indium zinc oxide (amorphous, 2 In per 1 Zn), In atom (bonded to 5 O; 3.87 Å from the defect) at two interstitial H from a split H2 (charge 0; as one H on metal and a hydroxyl; the metals nearest to either H are Zn at 1.6 Å, Zn at 1.7 Å, In at 2.6 Å, Zn at 2.6 Å and In at 2.6 Å) by DFT-r2SCAN (remark: such values missed their lab check, which had only other elements; a learned potential made the glass) => ¹¹⁵In quadrupolar coupling constant C_Q -205 MHz, EFG tensor asymmetry 0.40
low-density amorphous InGaZnO$_{4}$ (5.53 g/cm³), In atom (neighbours O at 2.07, 2.08, 2.09, 2.11 and 2.20 Å; nearest metal In at 2.98 Å; 2.6 Å from the defect) at interstitial H (charge +1; as a hydroxyl; nearest metals In at 2.5 Å, In at 2.6 Å, Ga at 2.9 Å, In at 3.2 Å and In at 3.5 Å) by LAK on r2SCAN geometries (remark: such values missed their lab check, which had only other elements; a learned potential made the glass) => ¹¹⁵In quadrupolar coupling constant C_Q 200 MHz, EFG tensor asymmetry 0.66
amorphous In-Ga oxide (In:Ga = 2:1), In atom (bonded to 5 O; 3.53 Å from the defect) at an O vacancy (charge +2; the missing O was bonded to 1 In and 2 Ga; nearest metals Ga at 2.1 Å, Ga at 2.2 Å, In at 2.3 Å, Ga at 3.2 Å and In at 3.5 Å) by HSE06 on r2SCAN geometries (remark: such values missed their lab check, which had only other elements; a learned potential made the glass) => ¹¹⁵In quadrupolar coupling constant C_Q 314 MHz
amorphous In-Ga-Zn oxide (In:Ga:Zn = 4:1:1), In atom (bonded to 5 O; 3.91 Å from the defect) at interstitial H (charge +1; as a hydroxyl; nearest metals Ga at 2.7 Å, In at 2.7 Å, In at 2.8 Å, In at 2.9 Å and In at 3.0 Å) by DFT-r2SCAN (remark: such values missed their lab check, which had only other elements; a learned potential made the glass; includes a lasting rearrangement of the glass) => ¹¹⁵In quadrupolar coupling constant C_Q -360 MHz, EFG tensor asymmetry 0.54
indium gallium oxide (amorphous, 1 In per 1 Ga), In atom (bonded to 5 O; 3.07 Å from the defect) (the lower in coupling of 2 such) at interstitial H (charge -1; as H on metal; nearest metals Ga at 1.7 Å, Ga at 2.0 Å, In at 3.1 Å, In at 3.1 Å and In at 3.3 Å) by LAK on r2SCAN geometries (remark: such values missed their lab check, which had only other elements; a learned potential made the glass; usually not the lowest form at this charge) => ¹¹⁵In quadrupolar coupling constant C_Q -260 MHz
a-In–Ga–Zn–O with cation ratio In:Ga:Zn = 3:2:1, In atom (bonded to 5 O and 1 H; to 5 O without the defect; 2.24 Å from the defect) at an O vacancy holding one H (charge +1; as H on metal; the missing O was bonded to 2 In, 1 Ga and 1 Zn; nearest metals Ga at 1.8 Å, Zn at 2.1 Å, In at 2.2 Å, In at 2.5 Å and In at 3.4 Å) by HSE06 on r2SCAN geometries (remark: such values missed their lab check, which had only other elements; a learned potential made the glass) => ¹¹⁵In quadrupolar coupling constant C_Q -247 MHz
amorphous In-Ga oxide (In:Ga = 1:2), In atom (bonded to 6 O; to 5 O without the defect; 2.96 Å from the defect) at interstitial H (charge -1; as a hydroxyl; nearest metals Ga at 2.3 Å, Ga at 2.5 Å, Ga at 2.5 Å, Ga at 2.6 Å and In at 3.0 Å) by DFT-r2SCAN (remark: such values missed their lab check, which had only other elements; a learned potential made the glass; metals trap two of the electrons, and in HSE06 such forms are almost never as stable as charge +1; includes a lasting rearrangement of the glass) => ¹¹⁵In quadrupolar coupling constant C_Q -309 MHz, EFG tensor asymmetry 0.51
a-In–Ga–Zn–O with cation ratio In:Ga:Zn = 5:1:3, In atom (bonded to 5 O; 3.66 Å from the defect) at interstitial H (charge -1; as H on metal; nearest metals In at 1.8 Å, In at 1.9 Å, Zn at 2.7 Å, Zn at 3.4 Å and In at 3.4 Å) by DFT-r2SCAN (remark: such values missed their lab check, which had only other elements; a learned potential made the glass; usually not the lowest form at this charge; includes a lasting rearrangement of the glass) => ¹¹⁵In quadrupolar coupling constant C_Q -187 MHz, EFG tensor asymmetry 0.86
amorphous In-Ga-Zn oxide (In:Ga:Zn = 10:1:1), In atom (bonded to 5 O; 3.85 Å from the defect) at an O vacancy holding one H (charge -1; as H on metal; the missing O was bonded to 4 In; nearest metals In at 2.0 Å, In at 2.5 Å, In at 2.5 Å, Ga at 2.7 Å and In at 3.2 Å) by DFT-r2SCAN (remark: such values missed their lab check, which had only other elements; a learned potential made the glass; it may ionize in a larger cell; metals trap two of the electrons, and in HSE06 such forms are almost never as stable as charge +1; includes a lasting rearrangement of the glass) => ¹¹⁵In quadrupolar coupling constant C_Q 120 MHz, EFG tensor asymmetry 0.75
indium zinc oxide (amorphous, 1 In per 3 Zn), In atom (bonded to 5 O; 3.64 Å from the defect) at an O vacancy holding one H (charge -1; as H on metal; the missing O was bonded to 1 In and 3 Zn; nearest metals In at 1.7 Å, Zn at 1.9 Å, Zn at 2.0 Å, Zn at 2.2 Å and Zn at 3.1 Å) by HSE06 on r2SCAN geometries (remark: such values missed their lab check, which had only other elements; a learned potential made the glass; it may ionize in a larger cell; metals trap two of the electrons, and in HSE06 such forms are almost never as stable as charge +1) => ¹¹⁵In quadrupolar coupling constant C_Q 328 MHz
amorphous In-Ga oxide (In:Ga = 3:1), In atom (bonded to 5 O; to 6 O without the defect; 2.47 Å from the defect) at an O vacancy holding one H (charge +1; as H on metal; the missing O was bonded to 3 In and 1 Ga; nearest metals In at 2.1 Å, Ga at 2.2 Å, In at 2.2 Å, In at 2.5 Å and In at 3.4 Å) by HSE06 on r2SCAN geometries (remark: such values missed their lab check, which had only other elements; a learned potential made the glass) => ¹¹⁵In quadrupolar coupling constant C_Q -258 MHz
a-In–Ga–Zn–O with cation ratio In:Ga:Zn = 2:3:1, In atom (bonded to 5 O at 2.00 to 2.35 Å), pristine, quenched model 4 by DFT-r2SCAN (remark: such values missed their lab check, which had only other elements; a learned potential made the glass) => ¹¹⁵In quadrupolar coupling constant C_Q -294 MHz, EFG tensor asymmetry 0.64
a-In–Ga–Zn–O with cation ratio In:Ga:Zn = 5:1:6, In atom (bonded to 5 O; 2.64 Å from the defect) at interstitial H (charge +1; as a hydroxyl; nearest metals In at 2.6 Å, In at 2.6 Å, Zn at 2.7 Å, Zn at 2.7 Å and In at 3.0 Å) by HSE06 on r2SCAN geometries (remark: such values missed their lab check, which had only other elements; a learned potential made the glass) => ¹¹⁵In quadrupolar coupling constant C_Q -108 MHz
indium zinc oxide (amorphous, 1 In per 1 Zn), In atom (bonded to 5 O at 2.10 to 2.22 Å) (the lower in coupling of 2 such), pristine, quenched model 7 by HSE06 on r2SCAN geometries (remark: such values missed their lab check, which had only other elements; a learned potential made the glass; the sign means little, as η is near 1) => ¹¹⁵In quadrupolar coupling constant C_Q 191 MHz
amorphous In-Zn oxide (In:Zn = 5:1), In atom (neighbours O at 2.02, 2.12, 2.15, 2.17 and 2.20 Å; nearest metal In at 3.17 Å; 2.36 Å from the defect) at an O vacancy (charge +2; the missing O was bonded to 4 In; nearest metals In at 2.2 Å, In at 2.2 Å, In at 2.4 Å, In at 2.4 Å and In at 3.0 Å) by DFT-r2SCAN (remark: such values missed their lab check, which had only other elements; a learned potential made the glass; the sign means little, as η is near 1) => ¹¹⁵In quadrupolar coupling constant C_Q 209 MHz, EFG tensor asymmetry 0.92
a-In–Ga–Zn–O with cation ratio In:Ga:Zn = 2:1:2, In atom (bonded to 5 O; 3.93 Å from the defect) at an O vacancy with one H 2.1 Å away (charge -1; as H on metal; the missing O was bonded to 3 In and 1 Zn; the metals nearest to the vacant site are Zn at 1.7 Å, In at 1.7 Å, In at 2.1 Å, In at 2.6 Å and Zn at 3.6 Å) by DFT-r2SCAN (remark: such values missed their lab check, which had only other elements; a learned potential made the glass; it may ionize in a larger cell; metals trap two of the electrons, and in HSE06 such forms are almost never as stable as charge +1) => ¹¹⁵In quadrupolar coupling constant C_Q 153 MHz, EFG tensor asymmetry 0.76
amorphous In-Ga-Zn oxide (In:Ga:Zn = 3:1:1), In atom (bonded to 4 O; to 6 O without the defect; 2.21 Å from the defect) at an O vacancy (charge 0; the missing O was bonded to 2 In, 1 Ga and 1 Zn; nearest metals Ga at 1.4 Å, In at 2.0 Å, In at 2.2 Å, Zn at 2.6 Å and Ga at 3.2 Å) by LAK on r2SCAN geometries (remark: such values missed their lab check, which had only other elements; a learned potential made the glass; it may ionize in a larger cell; the sign means little, as η is near 1) => ¹¹⁵In quadrupolar coupling constant C_Q 276 MHz
a-In–Ga–Zn–O with cation ratio In:Ga:Zn = 1:4:1, In atom (bonded to 4 O; 3.52 Å from the defect) at an O vacancy with one H 2.5 Å away (charge +1; as H on metal; the missing O was bonded to 3 Ga; the metals nearest to the vacant site are Ga at 1.8 Å, Ga at 2.2 Å, Ga at 2.3 Å, Zn at 2.8 Å and Ga at 3.1 Å) by DFT-r2SCAN (remark: such values missed their lab check, which had only other elements; a learned potential made the glass) => ¹¹⁵In quadrupolar coupling constant C_Q -211 MHz, EFG tensor asymmetry 0.16
amorphous In-Ga-Zn oxide (In:Ga:Zn = 3:1:2), In atom (bonded to 6 O; 3.34 Å from the defect) at an O vacancy with one H 2.3 Å away (charge -1; as H on metal; the missing O was bonded to 3 In and 1 Ga; the metals nearest to the vacant site are Ga at 1.8 Å, In at 2.1 Å, In at 2.3 Å, In at 2.7 Å and Zn at 3.0 Å) by HSE06 on r2SCAN geometries (remark: such values missed their lab check, which had only other elements; a learned potential made the glass; the structure isn't a minimum in HSE06; it may ionize in a larger cell; metals trap two of the electrons, and in HSE06 such forms are almost never as stable as charge +1) => ¹¹⁵In quadrupolar coupling constant C_Q -326 MHz
indium zinc oxide (amorphous, 1 In per 2 Zn), In atom (bonded to 4 O; to 5 O without the defect; 2.64 Å from the defect) at an O vacancy (charge +2; the missing O was bonded to 2 In and 2 Zn; nearest metals Zn at 2.2 Å, In at 2.5 Å, Zn at 2.6 Å, In at 2.6 Å and Zn at 3.3 Å) by HSE06 on r2SCAN geometries (remark: such values missed their lab check, which had only other elements; a learned potential made the glass) => ¹¹⁵In quadrupolar coupling constant C_Q 173 MHz
a-In–Ga–Zn–O with cation ratio In:Ga:Zn = 1:1:4, In atom (with a share of the trapped electrons; neighbours O at 2.08 and 2.13 Å; nearest metal Zn at 2.86 Å; 3.28 Å from the defect) at interstitial H (charge -1; as a hydroxyl; nearest metals Ga at 2.5 Å, Zn at 2.6 Å, Zn at 2.6 Å, Zn at 2.9 Å and Ga at 2.9 Å) by LAK on r2SCAN geometries (remark: such values missed their lab check, which had only other elements; a learned potential made the glass; it may ionize in a larger cell; metals trap two of the electrons, and in HSE06 such forms are almost never as stable as charge +1) => ¹¹⁵In quadrupolar coupling constant C_Q 498 MHz, EFG tensor asymmetry 0.55
a-In–Ga–Zn–O with cation ratio In:Ga:Zn = 1:2:1, In atom (with a share of the trapped electrons; neighbours O at 2.12, 2.15, 2.18 and 2.44 Å; nearest metal In at 2.84 Å; 4.49 Å from the defect) at interstitial H (charge -1; as a hydroxyl; nearest metals Ga at 2.3 Å, Ga at 2.3 Å, Zn at 2.8 Å, Zn at 3.0 Å and In at 3.0 Å) by HSE06 on r2SCAN geometries (remark: such values missed their lab check, which had only other elements; a learned potential made the glass; metals trap two of the electrons, and in HSE06 such forms are almost never as stable as charge +1; includes a lasting rearrangement of the glass) => ¹¹⁵In quadrupolar coupling constant C_Q 416 MHz, EFG tensor asymmetry 0.08
amorphous In-Ga oxide (In:Ga = 1:5), In atom (bonded to 6 O; 2.66 Å from the defect) at interstitial H (charge -1; as a hydroxyl; nearest metals Ga at 2.5 Å, In at 2.7 Å, Ga at 2.7 Å, Ga at 2.9 Å and Ga at 2.9 Å) by DFT-r2SCAN (remark: such values missed their lab check, which had only other elements; a learned potential made the glass; metals trap two of the electrons, and in HSE06 such forms are almost never as stable as charge +1) => ¹¹⁵In quadrupolar coupling constant C_Q -267 MHz, EFG tensor asymmetry 0.69
indium zinc oxide (amorphous, 1 In per 5 Zn), In atom (bonded to 5 O; to 6 O without the defect; 2.67 Å from the defect) at an O vacancy (charge +2; the missing O was bonded to 2 In and 2 Zn; nearest metals Zn at 2.3 Å, Zn at 2.4 Å, In at 2.4 Å, In at 2.7 Å and Zn at 2.9 Å) by DFT-r2SCAN (remark: such values missed their lab check, which had only other elements; a learned potential made the glass) => ¹¹⁵In quadrupolar coupling constant C_Q 271 MHz, EFG tensor asymmetry 0.52